First-principles data

r²SCAN gives orthorhombic LiAg3O2 (Ibam) a calculated Kane energy at the minimum direct band gap of 0.00 eV.
r²SCAN predicts that orthorhombic Tl2Ba3N4 (Pnna) has a net magnetic moment μ of 0.00 Bohr magnetons per atom.